First-principles data

## solid Ti(C13H19)2 (C13H19 has SMILES C=C(C)[CH-]C1=CCC2CC1C2(C)C), molecules packed in space group P212121, Z(primitive) = 8
r2SCAN+rVV10//rev-vdW-DF2 results
remark: the same calculation in rev-vdW-DF2 missed its lab check on differences between like compounds
static sublimation energy without vibrational contributions: 140.8 kJ/mol
ΔH_subl at 298 K (est., static energy less 2RT): 135.9 kJ/mol

## a-SiBCN containing 8 at.% H (Si28B24N54C8H10 cell), reaction B-C + CH3OH → B-OCH3 + H-C of one molecule with one B-C bond, at one B–C bond (1.53 Å) chosen for its low-lying transition state, where the attacked B has 2 N and 1 C neighbors and the leaving C has 2 B and 2 Si, at 86°, 113° and 129° to the bond
r2SCAN on r2SCAN+rVV10 geometries results
remark: not checked against measurements; the glass is a bond-switching model; this glass's gap and easiest reactions may be those of defects
pre-reactive complex energy relative to the separated reactants (free molecule and empty glass): -0.07 eV

## amorphous SiO2 slab carrying 4.1 F atoms per nm² of surface, etch step (*O)2SiF2 + HF(g) + HF(g) → (*O)SiF3 + *OH + HF(g) (HF breaking the Si-O back bond, with a second HF as the proton's relay; once the site has reacted with 1 HF), reacting Si: initial d(Si-F) = 1.56, 1.57 Å, d(Si-O) = 1.60, 1.60 Å, 1.60 Å bond broken, 1.45 nm² supercell
r2SCAN+rVV10 results
remark: one patch of a glass that a learned potential made; one site of one small amorphous model; the surface is metastable, as it has a lower form
Si-F distance at the transition state (a bond that the reaction forms): 1.88 Å
F-H distance at the transition state (a bond that the reaction forms): 1.20 Å
O-H distance at the transition state (a bond that the reaction forms): 1.19 Å
transition-state F-H bond length, shorter of the two bonds broken: 1.10 angstrom
transition-state F-H bond length, longer of the two bonds broken: 1.17 angstrom
silicon–oxygen separation in the transition state for the bond that breaks: 1.73 angstrom

## SiCl4 adsorbed on the Si-terminated Mo3Si(110) surface pre-covered by 8.9 O nm⁻², A = 1.35 nm²
RPBE//rev-vdW-DF2 results
remark: the same calculation in rev-vdW-DF2 missed its lab check on clean surfaces; the layer has a lower arrangement that the search missed
binding energy to the surface (negative if bound): 0.26 eV
E_ads − E_ads(clean surface), positive if weaker: -0.04 eV

## gas-phase protolysis Ti(N(CH3)2)2Cl2 + N2H4 → Ti(N(CH3)2)2(NH2NH)Cl + HCl
ωB97M-V//ωB97X-D3(BJ) results
remark: this method missed its lab check on transition metals' reaction enthalpies
ΔH of reaction at 298 K: 55.0 kJ/mol
molar Gibbs energy change on reaction at 100 °C and a pressure of 1 bar: 65.4 kJ/mol
molar Gibbs energy change on reaction at 200 °C and a pressure of 1 bar: 67.9 kJ/mol
molar Gibbs energy change on reaction at 300 °C and a pressure of 1 bar: 70.1 kJ/mol
molar Gibbs energy change on reaction at 400 °C and a pressure of 1 bar: 72.2 kJ/mol

## Cl_i in low-density a-InGaZnO4 (ρ = 4.75 g/cm³), where at charge -1 it settles as chloride, Cl forming a 2.36 Å bond to Zn and a 2.50 Å bond to In, Fermi level at the bottom of the conduction band, ½Cl2 as the reference state
DD-PBE0 results
remark: a learned potential made the glass; not checked against measurements; one site in one model
E^f (q = -1): -3.31 eV

## a single Co adatom on Al(111) under 3% of biaxial tension
r2SCAN+rVV10 results
remark: this method missed its lab check on metal adatoms; the adatom is metastable, as it's lower once it enters or rearranges the surface; it's partly embedded in the top layer
E_ad, free-atom reference (negative for exothermic adsorption): -3.436 eV

## wurtzite Al0.67Sc0.33N(0001) capacitor with short-circuited Pt(111) electrodes, 8 cation planes thick, ordered alloy with zigzag chains of the rarer cation, fcc Pt strained to fit the film, single domain, with In in place of all the outermost cations at its top interface, polarized away from the top interface
spin-polarized r2SCAN+rVV10 on geometries relaxed without spin results
remark: the same calculation in HSE06 missed its lab check; an interface reacted
electron barrier height for polarization directed away from the interface: 2.52 eV
electron barrier height for polarization directed toward the interface: 2.05 eV
E_F − E_V at the interface that the polarisation points away from: 0.65 eV
hole barrier height for polarization directed toward the interface: 1.12 eV

## Si2N2O on a Si(001) substrate, Si dangling bond (backed by three Si, a centre of the Pb family) with N in place of the Si near the interface, 0.9 Å deep in Si, measured from interface 1
DFT-HSE06 results
remark: one site in one model
net spin magnetic moment in charge state -1: 1 μB
shortest bond distance from the N atom, to a neighbouring Si, charge state -1: 1.675 angstrom
net atomic charge on the N atom from IAO population analysis, charge state -1: -1.10 e
Hirshfeld spin moment of the Si atom carrying the most spin, charge state -1: 0.52 μB

## amorphous multicomponent oxide with In, Ga and Zn cations in a mole ratio of 1:1:2, O atom (bonded to 1 In, 1 Ga and 1 Zn; to 1 In, 1 Ga and 2 Zn without the defect; 1.81 Å from the defect) at interstitial H (charge -1; as a hydroxyl; nearest metals Zn at 2.5 Å, Zn at 2.5 Å, Zn at 2.7 Å, Ga at 2.8 Å and In at 3.1 Å)
DFT-r2SCAN results
remark: not checked against measurements; a learned potential made the glass; it may ionize in a larger cell; metals trap two of the electrons, and in HSE06 such forms are almost never as stable as charge +1; includes a lasting rearrangement of the glass; without the cell's charged background, about 0.2 eV higher per unit of positive charge; with the core hole its sign may differ
O 1s BE shift (initial state only) vs. mean O BE of the defect-free film: 0.05 eV
ΔE_B(O 1s, initial state) with respect to the same site in the defect-free cell: -0.43 eV

## interstitial Y in amorphous HfO2, charge q = +3, average of all cells
DFT-r2SCAN results
remark: a learned potential made the glass
Bader net charge q_B of Y at the initial site of the migration path: 2.27 e
net magnetic moment (spin) before the hop: 0.0 μB
nearest-neighbour distance of Y in the initial state of migration: 2.20 angstrom
elastic strain energy of the glass network at the start of migration: 4.81 eV

## pristine Ir(111), adsorbed product of the step Ti(NMe2)3* → Ti(NMe2)2* + NMe2* (earlier: Ti(NMe2)4 dissociates at its bond to NMe2), adsorption density 0.98 nm⁻²
r2SCAN on r2SCAN+rVV10 geometries results
remark: the product may have lower forms
adsorbate-modified work function: 3.40 eV

## amorphous oxide of In and Zn in the atomic ratio 1:2, In atom (bonded to 5 O; 2.98 Å from the defect) at interstitial H (charge +1; as a hydroxyl; nearest metals Zn at 2.5 Å, In at 2.6 Å, Zn at 2.6 Å, Zn at 2.6 Å and In at 3.0 Å)
DFT-r2SCAN results
remark: such values missed their lab check, which had only other elements; a learned potential made the glass; includes a lasting rearrangement of the glass
¹¹⁵In quadrupolar coupling constant C_Q: 158 MHz
asymmetry η_Q of the quadrupole coupling tensor: 0.26

## amorphous oxide of In and Zn in the atomic ratio 1:3, Zn atom (bonded to 4 O; 3.08 Å from the defect) at an O vacancy holding one H (charge -1; as H on metal; the missing O was bonded to 1 In and 3 Zn; nearest metals Zn at 1.9 Å, Zn at 2.1 Å, Zn at 2.1 Å, In at 2.2 Å and Zn at 3.1 Å)
LAK on r2SCAN geometries results
remark: such values missed their lab check; a learned potential made the glass; it may ionize in a larger cell; metals trap two of the electrons, and in HSE06 such forms are almost never as stable as charge +1
QCC C_Q for Zn-67: 26.7 MHz

## C1 Ta2 (space group P-3m1, trigonal), Be_C
DFT-r2SCAN results
Bader charge on Be: 0.39 e
atomic magnetic moment of beryllium: 0 μB
trace of the relaxation volume tensor: 4.1 Å3
d_min(Be-Ta): 2.26 angstrom

## solid Cr(C12H15N)(CO)3 (C12H15N has SMILES C=CCN1CC(C)c2ccccc21), molecular crystal, SG P21/c, 4 f.u./primitive cell
rev-vdW-DF2 results
mean r(Cr–C): 2.112 angstrom
shortest intermolecular oxygen–hydrogen contact distance: 2.23 angstrom
shortest intermolecular carbon–hydrogen contact distance: 2.69 angstrom
shortest C···C contact between neighboring molecules: 3.34 angstrom
shortest intermolecular chromium–carbon contact distance: 4.34 angstrom